monoclinic HfO2 (P21/c), interstitial W, net spin 1 μB at charge +5 and 0 μB at charge +4; HISS (remark: the spin is unsure; an unsure charge correction; the host also self-traps holes; such values missed their lab check); emission width at 0 K (hole capture at charge +4): 0.50 eV